Calculated properties

optB88-vdW//rev-vdW-DF2 predicts that chain-C6 adsorbed on Al-terminated RuAl(100) (chain-C6: a chain of bare carbon atoms) (remark: the same calculation in rev-vdW-DF2 missed its lab check) has a formation energy with CH$_4$(g) and H$_2$(g) as reference states of 11.16 eV.
optB88-vdW//rev-vdW-DF2 gives CH$_2$CHCH$_2$ adsorbed on CoSi(100) exposing both Co and Si atoms (remark: the same calculation in rev-vdW-DF2 missed its lab check) a formation energy with CH$_4$(g) and H$_2$(g) as reference states of 1.83 eV.
HSE06 gives the fluorine-on-oxygen substitutional defect in amorphous indium-gallium-zinc oxide (In:Ga:Zn molar ratio of 2:1:3) (mean over sites, Fermi level at the conduction band minimum, against ½F2 and ½O2) (remark: a learned potential made the glass; not checked against measurements; some of its traps are shallow in r2SCAN, and may ionise in a larger cell) a formation energy at charge -1 of 0.72 eV.
rev-vdW-DF2 predicts that the CH$_3$C(C)CH$_2$/Ru(0001) adsorption system (remark: this method missed its lab check) has a formation energy with CH$_4$(g) and H$_2$(g) as reference states of 2.52 eV.
r2SCAN+rVV10//rev-vdW-DF2 gives CH3CCHCCH adsorbed on Si-terminated NiSi2(111) (remark: the same calculation in rev-vdW-DF2 missed its lab check) a formation energy with CH$_4$(g) and H$_2$(g) as reference states of 5.95 eV.
RPBE//rev-vdW-DF2 predicts that Ta(HF)N adsorbed on the N termination of epsilon-TaN(10$\bar{1}$1) (remark: the same calculation in rev-vdW-DF2 missed its lab check; some starts fell apart, so it may be short-lived) has a formation energy relative to Ta(s), HF(g), NH$_3$(g) and H$_2$(g) of 0.50 eV.
r2SCAN+rVV10//rev-vdW-DF2 predicts that single-atom C adsorbate on the Mo(110) facet (remark: the same calculation in rev-vdW-DF2 missed its lab check) has a formation energy with CH$_4$(g) and H$_2$(g) as reference states of 0.94 eV.
HSE06 gives interstitial H near the interface of amorphous HfO2 on amorphous In3GaZn2O8 (6.2 Å into the amorphous HfO2 from interface 2, bonded to 1 O at charge +1, bonded to 3 Hf at charge -1, Fermi level at the VBM of amorphous In3GaZn2O8, against H2 molecules) (remark: one site in one model; not checked against measurements) a formation energy of the defect with charge q = +1 of -3.21 eV and a formation energy of the defect with charge q = -1 of 4.54 eV.
DD-PBE0 gives N_O in amorphous In-Zn oxide (In:Zn = 5:1) (at an O site originally bonded to Zn at 2.07 Å, In at 2.16 Å, In at 2.19 Å, In at 2.33 Å, Fermi level at the conduction band minimum, against ½N2 and ½O2) (remark: a learned potential made the glass; not checked against measurements, and a related check on crystals missed; a single hole may be bound too weakly; one site in one model) a formation energy at charge 0 of 4.96 eV.
RPBE//rev-vdW-DF2 gives CH$_3$CH$_2$CH$_2$C(ads) on CoSi$_2$(111) with Si termination (remark: the same calculation in rev-vdW-DF2 missed its lab check) a formation energy with CH$_4$(g) and H$_2$(g) as reference states of 4.58 eV.
HISS gives N on O's site in amorphous In-Ga-Zn oxide (In:Ga:Zn = 2:1:1) (at an O site originally bonded to In at 2.10 Å, In at 2.17 Å, In at 2.19 Å, In at 2.38 Å, Fermi level at the conduction band minimum, against ½N2 and ½O2) (remark: a learned potential made the glass; not checked against measurements, and a related check on crystals missed; one site in one model; includes a lasting rearrangement of the glass) a formation energy at charge +1 of 6.28 eV.
HSE06 gives nitrogen vacancy near the interface of silicon (001) with Si$_3$N$_4$ (0.2 Å into the amorphous Si3N4 from interface 2, at a site bonded to 3 Si, Fermi level at the VBM of Si, against N2 molecules) (remark: one site in one model; a nearby site is lower; a lower state of another sort isn't counted; not checked against measurements) a formation energy of the defect with charge q = +1 of 2.09 eV.